DFT results

crystal & space group & case & method & remark & result \\
\hline
ε-Sn$_2$Au & - & (001) plane strained biaxially by +1.5%, remaining dimensions unchanged & PBE & - & mean NN distance 2.825 Å; shortest Au–neighbor distance in the first coordination shell 2.824 Å; longest Au bond length in the first coordination shell 2.901 Å \\
sodium scandium hafnium oxide (NaScHf$_2$O$_6$) & I-42m & keeping the NaScTi$_2$O$_6$ lattice & PBE & - & mean NN distance 2.037 Å; mean bond length between the Hf site and its 6 nearest neighbours 1.983 Å \\
intermetallic Nb$_2$WMo$_2$ & C2/m & uniaxial ε_[010] = +2.4%, ε$_⊥$ = 0 & PBEsol & - & mean NN distance 2.718 Å; shortest Mo–neighbor distance in the first coordination shell 2.683 Å; longest Mo bond length in the first coordination shell 3.245 Å \\
NiSrBaAsO$_6$ & F-43m & uniaxial ε_[001] = +3%, ε$_⊥$ = 0 & PBEsol & - & mean NN distance 2.076 Å; shortest Ni–neighbor distance in the first coordination shell 1.966 Å; longest Ni bond length in the first coordination shell 2.076 Å \\
magnesium tin oxide (MgSn$_2$O$_5$) & Cmcm & keeping the MgBi$_2$O$_5$ lattice & PBEsol & - & mean NN distance 2.121 Å; mean bond length between the Sn site and its 6 nearest neighbours 2.177 Å \\
silver mercury hydride (AgHgH$_3$) & Pm-3m & keeping the NaHgH$_3$ lattice & PBEsol & - & mean NN distance 2.132 Å; mean bond length between the Ag site and its 12 nearest neighbours 2.785 Å \\
intermetallic TaAg & P4/nmm & keeping the ZrAg lattice & r2SCAN & - & mean NN distance 2.887 Å; mean bond length between the Ta site and its 14 nearest neighbours 3.142 Å \\
ordered In$_{0.25}$Al$_{0.75}$N & Cm & uniaxial ε_[001] = +1%, ε$_⊥$ = 0 & PBEsol & - & mean NN distance 1.926 Å; shortest N–neighbor distance in the first coordination shell 1.866 Å; longest N bond length in the first coordination shell 2.126 Å \\
CaFCl & P6$_3$/mmc & uniaxial ε_[1-100] = +1.5%, ε$_⊥$ = 0 & PBE & - & mean NN distance 2.549 Å; shortest F–neighbor distance in the first coordination shell 2.281 Å; longest F bond length in the first coordination shell 2.288 Å \\
tetragonal InTe & - & shear strain of +6.75% between the [001] and [100] directions & r2SCAN & - & mean NN distance 3.003 Å; shortest In–neighbor distance in the first coordination shell 2.826 Å; longest In bond length in the first coordination shell 3.758 Å \\
zinc indium sulfide (Zn$_2$In$_2$S$_5$) & P-3m1 & keeping the Zn$_2$Ga$_2$S$_5$ lattice & PBE+D3(BJ) & - & mean NN distance 2.470 Å; mean bond length between the In site and its 3 nearest neighbours 2.459 Å \\
PtTaS$_3$Se & - & two-dimensional crystal, isotropic in-plane strain of -2% & PBEsol & - & mean NN distance 2.410 Å; vertical height h between the lowest and highest atoms 3.317 Å; shortest Ta–neighbor distance in the first coordination shell 2.330 Å; longest Ta bond length in the first coordination shell 2.909 Å \\
indium gallium oxide (InGaO$_3$) & Cm & (100) plane strained biaxially by +3%, remaining dimensions unchanged & PBE & - & mean NN distance 2.011 Å; shortest Ga–neighbor distance in the first coordination shell 1.931 Å; longest Ga bond length in the first coordination shell 2.204 Å \\
magnesium aluminum oxide (Mg$_3$Al$_2$O$_6$) & R3m & (0001) plane strained biaxially by +1.6%, remaining dimensions unchanged & PBEsol & - & mean NN distance 1.939 Å; shortest O–neighbor distance in the first coordination shell 1.847 Å; longest O bond length in the first coordination shell 2.061 Å \\
lead zirconium titanium oxide (Pb$_3$ZrTi$_2$O$_9$) & Pm & uniaxial ε_[010] = -1.5%, ε$_⊥$ = 0 & PBEsol & - & mean NN distance 2.014 Å; shortest Zr–neighbor distance in the first coordination shell 1.962 Å; longest Zr bond length in the first coordination shell 2.109 Å \\
zirconium titanium chromium nitride (Zr$_2$Ti$_2$CrN$_5$) & Immm & uniaxial ε_[100] = +4.5%, ε$_⊥$ = 0 & PBEsol & - & mean NN distance 2.164 Å; shortest Cr–neighbor distance in the first coordination shell 2.183 Å; longest Cr bond length in the first coordination shell 2.198 Å \\
cerium platinum silicide (CePtSi$_2$) & Cmcm & (100) plane strained biaxially by +1%, remaining dimensions unchanged & PBE & - & mean NN distance 2.621 Å; shortest Si–neighbor distance in the first coordination shell 2.435 Å; longest Si bond length in the first coordination shell 2.458 Å \\
ordered W$_{0.8}$Mo$_{0.2}$ & C2/m & (100) plane strained biaxially by +2.4%, remaining dimensions unchanged & PBEsol & - & mean NN distance 2.734 Å; shortest Mo–neighbor distance in the first coordination shell 2.733 Å; longest Mo bond length in the first coordination shell 2.802 Å \\
cadmium indium aluminum oxide (CdInAlO$_4$) & Imma & (001) plane strained biaxially by +4.5%, remaining dimensions unchanged & PBE & - & mean NN distance 2.068 Å; shortest O–neighbor distance in the first coordination shell 1.954 Å; longest O bond length in the first coordination shell 2.328 Å \\
GaAl2N3 & Immm & +1.6% uniaxial strain along [100], other dimensions held & PBEsol & - & mean NN distance 2.041 Å; shortest N–neighbor distance in the first coordination shell 2.035 Å; longest N bond length in the first coordination shell 2.106 Å \\
scandium lead niobium oxide (ScPb$_2$NbO$_6$) & Pmm2 & (010) plane strained biaxially by -4.5%, remaining dimensions unchanged & PBE & - & mean NN distance 2.021 Å; shortest Sc–neighbor distance in the first coordination shell 1.958 Å; longest Sc bond length in the first coordination shell 2.131 Å \\
Li2Ga2S3Te & - & sheet & PBE & - & mean NN distance 2.368 Å; vertical height h between the lowest and highest atoms 7.756 Å; unit-cell parameter a 3.561 Å; b 12.68 Å; mean bond length between the Li site and its 4 nearest neighbours 2.624 Å \\
MgGe$_2$O$_3$ & P4mm & keeping the MgSn$_2$O$_3$ lattice & rev-vdW-DF2 & - & mean NN distance 2.063 Å; mean bond length between the Ge site and its 4 nearest neighbours 2.149 Å \\
MoVSe4 & - & sheet & PBE & - & mean NN distance 2.509 Å; vertical height h between the lowest and highest atoms 3.296 Å; unit-cell parameter a 3.311 Å; b 5.778 Å; mean bond length between the Se site and its 3 nearest neighbours 2.520 Å \\
TaB2 & P63/mmc & on the lattice of WB2 & r2SCAN & - & mean NN distance 1.924 Å; mean bond length between the Ta site and its 10 nearest neighbours 2.345 Å \\
intermetallic RuCoPtIr & P4mm & keeping the RuCoPtNi lattice & PBEsol & - & mean NN distance 2.518 Å; mean bond length between the Ir site and its 12 nearest neighbours 2.641 Å \\
Al$_2$In$_2$PAs$_3$ & R3m & (11-20) plane strained biaxially by -2.4%, remaining dimensions unchanged & r2SCAN & - & mean NN distance 2.618 Å; shortest P–neighbor distance in the first coordination shell 2.493 Å; longest P bond length in the first coordination shell 2.747 Å \\
ZnCdGeO$_4$ & Pmc2$_1$ & keeping the CdZnSnO$_4$ lattice & PBEsol & - & mean NN distance 1.957 Å; mean bond length between the Ge site and its 6 nearest neighbours 1.983 Å \\
In3ScN4 & P-43m & on the lattice of Y3ScN4 & PBE & - & mean NN distance 2.211 Å; mean bond length between the In site and its 4 nearest neighbours 2.266 Å \\
Ir$_3$Ti$_3$GeSi$_2$ & P-6 & (0001) plane strained biaxially by +2%, remaining dimensions unchanged & PBEsol & - & mean NN distance 2.523 Å; shortest Si–neighbor distance in the first coordination shell 2.436 Å; longest Si bond length in the first coordination shell 2.707 Å \\
FeOCl & - & sheet & PBEsol & not the ground state & mean NN distance 2.034 Å; vertical height h between the lowest and highest atoms 5.081 Å; unit-cell parameter a 3.212 Å; b 3.723 Å; mean bond length between the Fe site and its 6 nearest neighbours 2.114 Å \\
Ba4PbSn5O15 & P4/mmm & +2% biaxial strain in the (001) plane, other dimensions held & PBE & - & mean NN distance 2.281 Å; shortest Sn–neighbor distance in the first coordination shell 2.047 Å; longest Sn bond length in the first coordination shell 2.130 Å \\